Computed values

HSE06 gives monoclinic Al₂PtCo [P2₁] (under uniaxial strain of +0.75% in the [100] direction) (remark: doubtful) an energy relative to the unstrained cell of 0.575 meV/atom and a uniaxial stress, positive in tension of 1.808 GPa.
HSE06 predicts that rhombohedral Co₄MnTe₆ [R3̄] (under biaxial strain of -1% in the (0001) plane) (remark: not the ground state; doubtful) has an energy relative to the unstrained cell of 1.451 meV/atom and a mean in-plane stress, positive in tension of -1.002 GPa.